Calculated properties

We ran HSE06+D3 on CS2 in Cmce (-2.4% biaxial strain in the (001) plane, other dimensions held) and found that its optical absorption threshold at 10 per micron is 4.277 eV, its power reflection coefficient at 589 nm is 12.01 %, its refractive index at a wavelength of 589 nm is 2.061, its absorption index k at 589 nm is 0.000, its refractive index at a wavelength of 193 nm is 0.147 and its absorption index k at 193 nm is 0.671.
We ran mBEEF on RbPrSe2 in R-3m, #166 (remark: doubtful) and found that its electronic DOS in a window of about ±0.2 eV centered on the Fermi energy is 0.961 states/eV per atom.
We ran WC on Ti3Te in Pm-3n, #223 (remark: doubtful: it includes the strain energy of another functional's geometry) and found that its ΔE_f is -0.40 eV atom⁻¹.
We ran rev-vdW-DF2 on ScGaCl6 in C2, #5 and found that its ΔE_f is -1.75 eV atom⁻¹.